We ran r2SCANh on cadmium zinc sulfide (Cd₂Zn₃S₅) (R3m, No. 160) and found that its computed VBM–CBM gap is 2.46 eV.
When the Ti-Ni-Co-Al compound TiNiCoAl (F4̄3m, No. 216) is calculated with r2SCAN meta-GGA (remark: doubtful: a missing or small moment may come from starting with too little spin, or none), the formation energy from the elements is -0.56 eV/atom.
We ran vdW-DF3-opt1 on Sr₄TeS₃ (Pm3̄m, No. 221) and found that its polycrystalline longitudinal sound velocity is 4.680 km/s, its transverse elastic wave velocity in the polycrystal is 2.755 km/s and its Debye temperature Θ_D from the average sound velocity is 295.2 K.
We ran HISS+SOC on Mg3Be2CdTe6 (Cm) (remark: doubtful: it includes the strain energy of another functional's geometry) and found that its E_mix (ref. Be₅CdTe₆ and Mg₅CdTe₆, both P31m) is 42.69 meV/atom.